Simulation summary

r²SCAN+rVV10 on rescaled r²SCAN geometries run on TiB2 (space group P6/mmm), F trapped at a vacancy of B (remark: not checked against measurements) finished: base-10 logarithm of the number of vacancies per host atom needed to bind half of the fluorine atoms at 100 °C = -48.1, base-10 logarithm of the number of vacancies per host atom needed to bind half of the fluorine atoms at 400 °C = -26.8, base-10 logarithm of the number of vacancies per host atom needed to bind half of the fluorine atoms at 800 °C = -16.9
LAK on r²SCAN geometries run on amorphous In-Ga-O with In:Ga = 1:5, O atom (bonded to 1 In and 2 Ga at 1.82 to 2.08 Å) (the higher in coupling of 2 such), quenched structure 5, no defects (remark: such values missed their lab check; a learned potential made the glass) finished: ¹⁷O quadrupole coupling constant (C_Q) = 4.85 MHz
r²SCAN run on monoclinic Ga2O3, Mg replacing Ga next to Ge replacing Ga, q = 0, 4-fold and 6-fold coordinated Ga sites, host Ga–O bond lengths 1.84–1.87 Å and 1.94–2.07 Å, respectively (remark: such values missed their lab check) finished: initial-state O 1s core-level binding energy shift relative to the pristine crystal for an atom 1.0 Å from the defect center = 0.20 eV, initial-state O 1s core-level binding energy shift relative to the pristine crystal for an atom 2.1 Å from the defect center = 0.74 eV, initial-state O 1s core-level binding energy shift relative to the pristine crystal for an atom 2.3 Å from the defect center = -0.70 eV, initial-state O 1s core-level binding energy shift relative to the pristine crystal for an atom 2.4 Å from the defect center = -0.69 eV, O 1s BE shift vs. the defect-free crystal in the initial-state approximation (single atom 3.0 Å from the defect centre, 3rd highest in value of 3 environments at this distance) = -0.53 eV, initial-state ΔE_B(O 1s) w.r.t. perfect crystal (one atom at r = 3.0 Å from defect center, 2nd highest value of 3 site types at this r) = -0.38 eV
GGA-PBEsol run on (NH2 + H)/GaN(10-10) at full coverage (one NH2 atop each surface Ga, one H atop each surface N), band of the Ga-N stretch of NH bonded to Ga and Hf (mixed with the Ga-N stretch of NH2 bonded to Ga and Hf; one mode per cell) at the reacting site after the step N-H* + HfCl4 → N-HfCl3* + HCl, simulation cell of 1.0 nm² (remark: not checked against measurements; the product may have lower forms; rough, from few k-points) finished: in-plane infrared intensity I_x + I_y per cell = 33 km/mol
HSE06 on r²SCAN geometries run on amorphous phase of In-Ga-Zn-O with 3:1:1 cation stoichiometry, Ga atom (bonded to 5 O; 3.18 Å from the defect) at an O vacancy holding one H (charge +1; as H on metal; the missing O was bonded to 3 In and 1 Zn; nearest metals In at 2.1 Å, In at 2.2 Å, Zn at 2.2 Å, In at 2.4 Å and Ga at 2.9 Å) (remark: such values missed their lab check; a learned potential made the glass) finished: ⁷¹Ga quadrupole coupling C_Q (eQV_zz/h) = 10.8 MHz
r²SCAN+rVV10 run on 12.5 cat.% Al-doped tetragonal (P42/nmc) ZrO2 with charge-compensating vacancies on 3.12% of the oxygen sites and the dopants filling consecutive cation planes perpendicular to the c axis of the polar phase, variable-cell relaxation to zero stress, Zr28Al4O62 supercell finished: effective coordination number (ECN) of Al = 4.1, mean interatomic distance from Al to its bonded neighbors = 1.807 angstrom, effective coordination number (ECN) of Zr = 6.6, mean interatomic distance from Zr to its bonded neighbors = 2.147 angstrom, effective coordination number (ECN) of O = 3.0, mean interatomic distance from O to its bonded neighbors = 2.082 angstrom
LAK on r²SCAN geometries run on amorphous phase of In-Ga-Zn-O with 2:1:2 cation stoichiometry, O atom (bonded to 1 In, 1 Ga and 1 Zn at 1.85 to 2.07 Å), quenched structure 6, no defects (remark: such values missed their lab check; a learned potential made the glass) finished: ¹⁷O quadrupole coupling constant (C_Q) = 4.70 MHz
r²SCAN with HSE06 band edges run on ordered Hf0.5Zr0.5O2 (space group P21), Ca replacing Hf, ordered compound, μ_i set to the pure elements (remark: not checked against measurements) finished: formation energy with the Fermi level at midgap = 3.21 eV, thermodynamically stable charge state at E_F = E_VBM + E_g/2 = -2 e
TASK on r²SCAN geometries run on GaAlAs2 (P-4m2) doped with beryllium to 3.4×10²⁰ cm⁻³ (3.12% of the aluminum sites), periodically doped ordered alloy, neutral impurities, r2SCAN cell parameters from before doping, excluding SOC (remark: not checked against measurements) finished: shift of the valence band maximum on doping, referenced to the host atomic cores = 0.055 eV, unfolded spectral weight of the valence band maximum = 98 %, Be-projected weight of the valence-band edge = 0.5 %, E_C(doped) − E_C(undoped) with the host cores aligned = 0.030 eV, remaining spectral weight at the bottom of the conduction band = 100 %, proportion of the CBM wavefunction residing on Be = 0.1 %
rev-vdW-DF2 run on uncoated hexagonal La2O3 (0001), ordered monolayer of the sulfonic acid C12H26O3S (R-SO3H → RSO3* + H*, R = dodecyl, H* on a surface anion), areal density 2.99 nm⁻², 2-molecule supercell (remark: not checked against measurements; includes a rearrangement of the surface) finished: monolayer formation energy per molecule from the uncoated substrate and the vapor (negative values favorable) = -3.46 eV, reaction energy per unit area relative to the uncoated surface and gas-phase molecules (negative = favorable) = -10.4 eV/nm²
G0W0@ωB97X-D3(BJ)//ωB97X-D3(BJ) run on gaseous Co(NH2)(chd), name: amido(1,3-cyclohexadiene)cobalt (remark: not checked against measurements; a ground state's spin is unsure) finished: ionisation energy of occupied level 19, counted from the highest, degenerate levels grouped = 12.9 eV, ionisation energy of occupied level 20, counted from the highest, degenerate levels grouped = 12.9 eV, ionisation energy of occupied level 21, counted from the highest, degenerate levels grouped = 12.9 eV, ionisation energy of occupied level 22, counted from the highest, degenerate levels grouped = 14.1 eV, ionisation energy of occupied level 23, counted from the highest, degenerate levels grouped = 14.1 eV, ionisation energy of occupied level 24, counted from the highest, degenerate levels grouped = 14.5 eV
HSE run on N_O near the a-SiO2/a-InGaZnO4 interface, site in the amorphous InGaZnO4 film, 0.8 Å off interface 1, bonds to 1 gallium, 1 indium and 1 silicon (remark: one site in one model; this method missed its lab check) finished: isotropic hyperfine coupling constant A_iso of the 14N nucleus with the most spin density, charge state +4 = 56.9 MHz
r²SCAN+rVV10 run on initially bare GaAs(110), after adsorbing 4.4 Br per nm², reaction Br(g) → Br(surface), 1.35 nm² cell (remark: this method missed its lab check on metals; a rebuilt layer, which a real surface needn't reach) finished: ΔE_r averaged over coverage from 0 to this value = -2.85 eV
optB86b-vdW on r²SCAN geometries run on NiAl (space group Pm-3m), Sn diffusing by the vacancy mechanism, starting from Sn_Ni + V_Ni, lowest-energy pair with Sn moved to the Al site (remark: the same calculation in r2SCAN missed its lab check; an upper bound) finished: activation energy for diffusion with a frozen-in vacancy concentration = 1.81 eV
ωB97M-V/SMD//B3LYP-D4 run on intermediate (INT) along the aqueous-phase pathway for Mo–O bond breaking by F⁻ in the MoO2(OH)-OMoO2OH cluster model of MoO3, 6 further explicit waters, etchant at 1 mol/L, a path on which the metal first binds the new group; at this point: with the bond whole and a new group other than water on the metal finished: WBI of the Mo–O bond to the leaving group = 0.72, intrinsic atomic orbital (IAO) charge on the Mo center = 1.93 e, leaving O atom charge (IAO) = -0.81 e, Wiberg bond order of the new Mo–F bond = 0.56
r²SCAN run on interstitial Ni in amorphous ZnSnO3, most stable site in each amorphous cell, cell-averaged (remark: not checked against measurements; a learned potential made the glass; charge or spin leaves the guest in some cells; inside a band) finished: (3+/2+) charge transition level above the VBM = -0.16 eV
HSE06-D3(BJ)//r²SCAN+rVV10 run on β-Si3N4(0001) with 6.0 NH2 and 6.0 NH per nm², etch step (*N)2Si(OH)2 + H3PO4(g) → (*N)Si(OH)2(OPO(OH)2)···*NH (H3PO4 adding across the Si-N back bond; once the site has reacted with 1 H2O; the site also has a dative bond to *NH2), 1.50 nm² cell (remark: not checked against measurements; other bonds change too) finished: reaction energy from the separated reactants to the product, at the best site found = -1.95 eV
transition-state theory on ωB97M(2)//PBE0-D3(BJ) run on gas-phase reaction TaCl4(NHMe) → TaHCl4 + HN=CH2 (remark: not checked against measurements; the saddle lies below the separated products) finished: decadic logarithm of k∞ in s⁻¹ at a temperature of 400 °C = -1.5
LAK with a full core hole on r²SCAN geometries run on amorphous Ga-Zn-O with Ga:Zn = 2:1, O atom (neighbours Ga at 1.82 Å (which has 4 O), Ga at 1.83 Å (4 O), Zn at 2.01 Å (5 O)), defect-free quenched configuration #7, spectral broadening 1 eV, measured ZnO peak used as the energy calibration standard (remark: not checked against measurements; a learned potential made the glass) finished: O K-edge absorption intensity at the top of peak 1 of 2 (as a cross section) = 1.08 Mb, oxygen K-edge photoabsorption cross section at peak 2 of 2 = 0.39 Mb
r²SCAN+rVV10//rev-vdW-DF2 run on AlCl3* + CuCl* → AlCl4* + Cu* on Al/Cu-terminated η2-CuAl(001) (b < c < a setting) (remark: this method puts whole depositions too far uphill) finished: energy change of the surface reaction, each species adsorbed on its own = 0.75 eV
RPBE ΔSCF on r²SCAN+rVV10 geometries run on Ru(0001) with one hcp-bound O atom per four top-layer Ru atoms (2×2 periodicity), Mo atom (bonded to 3 C, and to O and 3 Ru of the surface) of intact adsorbed Mo(C6H6)2, adsorbed at an areal density of 0.99/nm² (remark: not checked against measurements; partly dissociated, with a bond stretched by over 18%; at best metastable, as a reacted form is lower; a bond of the surface opens; less sure for a transition metal in a compound) finished: XPS chemical shift of Mo 3d5/2 vs. Mo bonded to 12 C in Mo(C6H6)2(g) (adsorbate-free surface work function added) = 0.59 eV
r²SCAN+rVV10 run on t-ZrO2 (101) slab in vacuum (P42/nmc, 6 cation layers), (hkl) on the 3.6 × 3.6 × 5.2 Å cell, no adsorbates, 1 Ge replacing Zr per 45 Å² in-plane cell, dopants in the mid-film layers (remark: not checked against measurements) finished: layer-resolved mean bond-vector change on doping, cation layer 1 from either surface, face-averaged = 0.11 angstrom, layer-resolved mean bond-vector change on doping, cation layer 2 from either surface, face-averaged = 0.14 angstrom, layer-resolved mean bond-vector change on doping, cation layer 3 from either surface, face-averaged = 0.21 angstrom
transition-state theory on r²SCAN+rVV10 run on α-cristobalite SiO2(101) with 4.9 single silanols per nm², reaction O-SnMe(NMe2)2* + O3 → O-Sn(NMe2)2(OOOMe)* (oxidant's insertion; following O-H* + SnMe(NMe2)3 → O-SnMe(NMe2)2* + HNMe2; the grafted Sn is bonded to one O of the surface), 1.63 nm² cell (remark: not checked against measurements; a spin crossing wasn't calculated; a structure isn't fully relaxed; its electronic state is in doubt; one determinant describes ozone poorly; the surface has already gained unpaired spins) finished: lg(k/s⁻¹), adsorbed state → TS, at 100 °C = -0.5, lg(k/s⁻¹), adsorbed state → TS, at 200 °C = 2.4, lg(k/s⁻¹), adsorbed state → TS, at 300 °C = 4.2, lg(k/s⁻¹), adsorbed state → TS, at 400 °C = 5.5
r²SCAN run on amorphous Ga-Zn-O with Ga:Zn = 1:1, Zn atom (bonded to 4 O; 3.88 Å from the defect) at an O vacancy (charge +2; the missing O was bonded to 2 Ga and 1 Zn; nearest metals Ga at 2.0 Å, Ga at 2.4 Å, Zn at 2.7 Å, Ga at 3.5 Å and Ga at 3.7 Å) (remark: such values missed their lab check; a learned potential made the glass) finished: ⁶⁷Zn quadrupole coupling constant (C_Q) = 27.8 MHz, quadrupolar asymmetry = 0.57